Within DFT (r2SCAN), ordered PbSnSe$_{1.5}$Te$_{0.5}$ [Pmmm] is found to have an E$_{f}$ of -0.49 eV atom⁻¹.
Within DFT (PBEsol), Al$_{2}$CF$_{2}$ [P$\bar{3}$m1] (remark: doubtful) is found to have a direction-averaged hole mass m$_{h}$ (harmonic mean) of 0.558 m₀.